Computed values

Formula, System, Method, Remark, ¹⁷⁷Hf Fermi contact hyperfine interaction [MHz], ¹⁷⁷Hf anisotropic hyperfine parameter b (A∥ = a + 2b) [MHz]
monoclinic HfO₂, "Cu at an interstitial site complexed with a Sr atom occupying a Hf lattice site, charge +2, spin 1/2, about C1 symmetry, nucleus: Hf with 7 O at 2.02 to 2.29 Å, 3.93 Å from the atom with the most spin", PBEsol on HSE06 geometries, the isotropic part lacks core polarization, 3.20, 3.53